Simulation summary

| Crystal | Space group | System | Functional | Result |
|---|---|---|---|---|
| LuFe2Si2 | I4/mmm | neutral Si vacancy, 25-atom cell | DFT-PBEsol | density of states within about 0.4 eV of the Fermi level 0.807 states/eV per atom; spin polarisation near the Fermi level -11.25 %; net spin moment of the cell 5.383 μB; largest spin moment on one atom 1.546 μB |
| Zr$_{5}$CSb$_{3}$ | P6$_{3}$/mcm, no. 193 | - | DFT (LDA) | density of states within about 0.4 eV of the Fermi level 0.551 states/eV per atom |
| TaNbWCo$_{9}$ | Amm2, no. 38 | - | DFT-HSE06 | density of states within about 0.4 eV of the Fermi level 0.483 states/eV per atom |
| V$_{10}$Ge$_{7}$ | P-31m, no. 162 | - | r2SCAN+SOC | density of states within about 0.4 eV of the Fermi level 0.726 states/eV per atom |
| antiperovskite copper palladium nitride | - | - | DFT-HSE06 | density of states within about 0.4 eV of the Fermi level 0.049 states/eV per atom |
| PtNi$_{4}$ | I4/m, no. 87 | neutral H at an interstitial site, 30-atom host supercell | DFT-PBEsol | density of states within about 0.4 eV of the Fermi level 1.446 states/eV per atom; spin polarisation near the Fermi level -52.12 %; net spin moment of the cell 16.5 μB; largest spin moment on one atom 0.659 μB |
| YScGa | Pnma, no. 62 | - | DFT (LDA) | density of states within about 0.4 eV of the Fermi level 1.044 states/eV per atom |
| AgInGa2 | P4/mmm | - | vdW-DF3-opt1 | density of states within about 0.4 eV of the Fermi level 0.364 states/eV per atom |
| Sc$_{3}$GaO | P6$_{3}$/mmc, no. 194 | substitutional Sn on the Ga site, 1 of 6 replaced | DFT-PBEsol | density of states within about 0.4 eV of the Fermi level 0.799 states/eV per atom |
| TaPtSi | Pnma, no. 62 | - | DFT (LDA) | density of states within about 0.4 eV of the Fermi level 0.517 states/eV per atom |
| TaW$_{4}$Mo | P2$_{1}$/m, no. 11 | substitutional Ti on the Ta site, 1 of 4 replaced | rev-vdW-DF2 | density of states within about 0.4 eV of the Fermi level 0.434 states/eV per atom |
| Sc$_{4}$SbTeSeS | P2/m, no. 10 | - | DFT-PBEsol | density of states within about 0.4 eV of the Fermi level 0.482 states/eV per atom; shear modulus (Hill average) 48.65 GPa; Young's modulus (Hill average) 122.1 GPa; highest zone-centre vibration of the computed cell 327.7 cm⁻¹; energy of mixing from Sc4SbTeSe2 and Sc4SbTeS2 in the P2/m structure -5.266 meV/atom; Poisson's ratio (Hill average) 0.255 |
| D019 Mn$_{3}$Ge | - | substitutional Ni on the Ge site, 1 of 6 replaced | DFT-r2SCAN | density of states within about 0.4 eV of the Fermi level 0.725 states/eV per atom; spin polarisation near the Fermi level -35.84 %; net spin moment of the cell 62.66 μB; largest spin moment on one atom 3.646 μB |
| Pt2Si3 | P63/mmc | W substituting for Si (4-fold site), 1 in 18 | DFT (LDA) | density of states within about 0.4 eV of the Fermi level 0.338 states/eV per atom |
| TaW3S2Se6 | P3m1 | As substituting for S (site 2 of 2), 1 in 6 | HSE06+D3(BJ) | density of states within about 0.4 eV of the Fermi level 0.227 states/eV per atom |
| Ti2AlN | P63/mmc | Pb substituting for Ti, 1 in 16 | N12 | density of states within about 0.4 eV of the Fermi level 0.465 states/eV per atom |
| Sc$_{2}$Mn$_{3}$Al | R-3m, no. 166 | substitutional Lu on the Sc site, 1 of 8 replaced | HSEsol | density of states within about 0.4 eV of the Fermi level 0.528 states/eV per atom |
| WVS₂Se₂ | Pm, No. 6 | - | DFT-r2SCAN | density of states within about 0.4 eV of the Fermi level 0.185 states/eV per atom; spin polarisation near the Fermi level -43.77 %; largest spin moment on one atom 0.971 μB |
| Nb$_{2}$VWC$_{3}$ | R3m, no. 160 | - | HSEsol | density of states within about 0.4 eV of the Fermi level 0.271 states/eV per atom |
| SrZn$_{2}$AlSi | I4mm, no. 107 | neutral vacancy on the Si sublattice, 25-atom host supercell | DFT (LDA) | density of states within about 0.4 eV of the Fermi level 0.328 states/eV per atom |
| RuCo$_{2}$Ni | P3m1, no. 156 | - | DFT-r2SCAN | density of states within about 0.4 eV of the Fermi level 1.035 states/eV per atom; spin polarisation near the Fermi level -30.95 %; largest spin moment on one atom 1.975 μB |
| Y$_{2}$IrNi$_{3}$Ga$_{4}$ | P-4m2, no. 115 | - | DFT-HSE06 | density of states within about 0.4 eV of the Fermi level 0.472 states/eV per atom |
| Ca$_{2}$AgIn$_{5}$ | I4/mmm, no. 139 | neutral In self-interstitial, 32-atom host supercell | DFT-HSE06 | density of states within about 0.4 eV of the Fermi level 0.360 states/eV per atom |
| γ-Nb$_{4}$N$_{3}$ | I4/mmm, no. 139 | substitutional C on the N site (site 2 of 2), 1 of 15 replaced | r2SCAN+SOC | density of states within about 0.4 eV of the Fermi level 0.394 states/eV per atom |